Calculated properties

1. gaseous IrCp(NMe3), name: (cyclopentadienyl)(trimethylamine)iridium: ωB97M-V//ωB97X-D3(BJ) iridium 5d content of the orbital containing the added electron in the rearranged negative ion 88 %, iridium 6s content of the orbital containing the added electron in the rearranged negative ion 7 %, spatial extent (rms radius) of the excess-electron orbital in the anion at its rearranged geometry 1.4 Å